Calculated properties

Calculations on MoTaS2Se2 (P3m1) with PBE+D3(BJ) yield an average DOS within approximately ±0.4 eV of the Fermi level of 0.348 states/eV per atom.
Calculations on CrSi2 (P6422) (biaxially strained by -2.25% in the (0001) plane) with SevenNet-0 (machine-learned potential) yield an E_strain of 11.66 meV per atom and an average in-plane stress (σxx + σyy)/2 (tensile > 0) of -7.523 GPa.